Calculated properties

hydrogen transfer to the surface (Si2H6* → SiH3SiH2* + H*) on Si-terminated C54-TiSi2(111) with an initial Cl adatom density of 10.3 nm⁻², in-plane cell area 1.36 nm²
functional: harmonic transition-state theory on optB88-vdW//rev-vdW-DF2
remark: the same calculation in rev-vdW-DF2 missed its lab check on clean surfaces' barriers; the layer has a lower arrangement that the search missed; the barrier may be too high, as the path starts above the reactants' lowest state; the surface itself rearranges; counts from the reactant's rearranged layer; the top may be too high, as its layer is in a higher form than the reactant's; may include a further rebuilding of the surface
log10 of the reaction probability per collision from the gas (300 °C, if the layer doesn't block it): -14.4

the reaction 3 MoO2Br2(g) + 4 SiHCl3(g) + 4 H2(g) → MoSi2(s) + 2 MoOBr3(g) + 2 SiCl4(g) + 4 HCl(g) + 4 H2O(g)
functional: ωB97M-V with measured sublimation enthalpies and rev-vdW-DF2's formation energy of the solid
remark: this method missed its lab check
reaction enthalpy at 298 K: -0.31 eV

gas-phase dissociative ionization e⁻ + Ta(OMe)4 → Ta(OMe)3 + OCH3⁺ (rearranged) + 2 e⁻
functional: B2GP-PLYP-D3(BJ)//ωB97X-D3(BJ)
remark: not checked against measurements
thermochemical threshold energy at 0 K: 11.01 eV

clean Rh(111), N atom (in C6H14NSi; bonded to 2 C and Si) of reacted SiH3(NiPr2) (split into C6H14NSi (on Rh) and 3 × H (on Rh)), at a coverage of 1.01/nm²
functional: r²SCAN+rVV10
remark: other products may be lower
shortest bond length N-C: 1.47 Å
longest bond length N-C: 1.48 Å
bond length N-Si: 1.68 Å
height above the adsorbate-free surface's top heavy atom: 3.4 Å

Ir single atom on pristine 1T-phase PtS2 monolayer, free-standing
functional: HSE06+rVV10 on r²SCAN+rVV10 geometries
remark: the same calculation in r2SCAN+rVV10 missed its lab check
binding energy (at its deepest site, against the free atom, positive if bound): 4.50 eV
energy relative to the free atom (at the transition state for passing through): -1.02 eV

N on O's site in amorphous In-Ga-Zn oxide (In:Ga:Zn = 1:1:2), at an O site originally bonded to Zn at 1.94 Å, Zn at 2.00 Å, In at 2.12 Å, Ga at 2.14 Å
functional: HSE06 (relaxed in HSE06)
remark: a learned potential made the glass; not checked against measurements, and a related check on crystals missed; one site in one model
effective correlation energy U: 0.03 eV

the aqueous oxidation of the Ge-Si bond of Ge(SiH3)(OH)2-SiH3 (a cluster model of SiGe) by H2O2, 3 further explicit waters, etchant at 1 mol/L, multistep oxidation
functional: DLPNO-CCSD(T)/CBS//B3LYP-D4 plus ωB97M-V/SMD solvation
remark: this method missed its lab check
Gibbs energy of the reactant complex relative to the separated reactants (25 °C): 21.5 kJ/mol
Gibbs energy of the first transition state relative to the separated reactants (Si-O forms and 2 H transfers, 25 °C): 98.0 kJ/mol
Gibbs energy of the first intermediate relative to the separated reactants (with the bond whole, 25 °C): 83.3 kJ/mol
Gibbs energy of the second transition state relative to the separated reactants (Ge-Si breaks, 25 °C): 90.0 kJ/mol
Gibbs energy of the second intermediate relative to the separated reactants (with the bond broken and nothing in its place, 25 °C): 33.4 kJ/mol
Gibbs energy of the third transition state relative to the separated reactants (Ge-O forms, O-O breaks and 2 H transfers, 25 °C): 63.6 kJ/mol

amorphous InGaO_x (In/Ga = 1/2), O atom (bonded to 2 In and 1 Ga; 3.00 Å from the defect) at interstitial H (charge -1; as a hydroxyl; nearest metals In at 2.4 Å, In at 2.7 Å, In at 2.7 Å, In at 2.8 Å and In at 3.0 Å)
functional: LAK on r²SCAN geometries
remark: such values missed their lab check; a learned potential made the glass; it may ionize in a larger cell; metals trap two of the electrons, and in HSE06 such forms are almost never as stable as charge +1; includes a lasting rearrangement of the glass
quadrupole coupling C_Q of ¹⁷O: 4.62 MHz

CCCHCHCHCC* + O* → CCCHCCHCC* + OH* on Ru(10-15)
functional: rev-vdW-DF2
remark: not checked against measurements
reaction energy (each species adsorbed separately): 0.26 eV

nonpolar Pbcn phase of HfO2 with 12.5% of the cations replaced by Al, 6.25% by Ce and 3.12% of the O atoms removed for charge neutrality, relaxed lattice parameters and positions (zero stress), one Hf26Al4Ce2O62 SQS, no configurational averaging
functional: r²SCAN+rVV10
effective coordination number of O: 2.8
mean bond length of O: 2.054 Å

the gas-phase dissociative electron attachment e⁻ + GaCl(OH2) → GaCl⁻ + H2O
functional: PBE0-D3(BJ)//ωB97X-D3(BJ)
remark: not checked against measurements
thermochemical threshold energy at 0 K: 0.03 eV

aqueous equilibrium [HfCl2(H2O)5]²⁺ + Cl⁻ ⇌ [HfCl3(H2O)5]⁺
functional: PBE0-D3(BJ)/SMD//B3LYP-D4 with no outer waters
remark: the same calculation in ωB97M-V/SMD missed its lab check; the method's mean absolute error on like measurements is 8.8 log units
log10 of the binding constant at 25 °C: 6.9